DFT results

Compound	Space group	Theory	R at λ = 450 nm [%]	R at λ = 550 nm [%]	R at λ = 633 nm [%]	R at λ = 650 nm [%]
FeRhPtZn	F-43m	r2SCAN	59	55	53	54
MnCo2	Cmmm	r2SCAN	51	53	58	59